We ran r2SCAN+rVV10 on the reaction Sr-O + H2 → Sr-H + H-O of one molecule with one Sr-O bond in glassy SrTiO3 (representative site with a 2.59 Å Sr–O bond, target Sr bound to 7 O, leaving O bound to 1 Ti and 3 Sr inclined at 89°, 97° and 110° to the bond, post-reaction) (remark: a learned potential made the glass; other bonds change too; reducing the cations instead may be far more favourable; the attacked bond doesn't fully break) and found that its q_Bader(attacked Sr) is 1.63 e, its QTAIM charge of the leaving O atom is -1.36 e, its Bader effective charge of the attacking H atom from the molecule is -0.55 e and its atoms-in-molecules (AIM) net charge of the transferred hydrogen is 0.63 e.